Calculated properties

Calculations on tetragonal Y2Zn2Pb (space group #127) with r²SCAN yield an arithmetic mean of the Voigt and Reuss shear moduli of 42.60 GPa, a VRH-averaged elastic modulus E of 105.6 GPa, a stiffness matrix element C11 of 121.0 GPa, a stiffness matrix element C12 of 40.71 GPa, a stiffness matrix element C13 of 42.62 GPa and a stiffness matrix element C33 of 115.2 GPa.